amorphous InGaZnO4 (cooled at 3 K/ps), O atom (bonded to 2 Ga and 1 Zn; 3.72 Å from the defect) at an O vacancy holding two H (charge +2; as one H on metal and a hydroxyl; the missing O was bonded to 2 In, 1 Ga and 1 Zn; nearest metals Ga at 1.9 Å, Zn at 2.1 Å, In at 2.3 Å, In at 2.5 Å and Zn at 3.3 Å) by r2SCAN meta-GGA (remark: such values missed their lab check; a learned potential made the glass; the sign means little, as η is near 1) → ¹⁷O QCC (C_Q) 3.20 MHz, η (EFG) 0.93